Computed values

intermetallic ScLaInSn [F4̄3m, No. 216] by BEEF-vdW => electronic density of states near the Fermi level (within about 0.2 eV) 1.073 states/eV per atom, ⟨vF⟩ 3.057 10⁵ m/s
ordered W₂.₅Mo₀.₅Al [P4̄m2, No. 115] by r2SCAN => electronic density of states near the Fermi level (within about 0.2 eV) 0.402 states/eV per atom